rhombohedral BiAl(BO3)2 (#148), Be replacing B by r2SCAN, against HSE06's band edges => Be acceptor ionization energy 0.79 eV, energy separation between the deepest defect level and the nearest band edge 0.79 eV